With DFT (LDA), we obtain for cubic Cd3O4Sr [No. 221] a volume of 13.5 Å³/atom.
Calculations on Ag2GeS2Te [Cmc21] (+1.5% shear strain between [010] and [001]) with hybrid DFT (HSE06) yield a computed band gap of 1.42 eV.
Calculations on rhombohedral As4Ga3In4P3 [No. 160] with hybrid DFT (HSE06) yield a volume of 24.9 Å³/atom.
Calculations on trigonal BiK3O9Ta2 [No. 164] with HISS yield a volume of 12.9 Å³/atom.